| formula | case | functional | remark | rhodium 3d5/2 electron binding energy below the Fermi level after calibration against a single experimental peak [eV] | Rh 3d5/2 binding energy shift relative to the substrate peak [eV] | initial-state contribution to the substrate-referenced rhodium 3d5/2 binding-energy shift [eV] | screening component of the substrate-referenced rhodium 3d5/2 binding-energy shift [eV] |
|---|---|---|---|---|---|---|---|
| clean Rh(111) | surface Rh atom (bonded to H and 9 Rh, and to C of the adsorbate; 0.1 Å above the adsorbate-free surface's top heavy atom) beside reacted CH2 (split into CH (on Rh) and H (on Rh)), coverage 1.01 per nm² | r2SCAN ΔSCF on r2SCAN+rVV10 geometries | other products may be lower | 307.14 | -0.08 | -0.28 | 0.20 |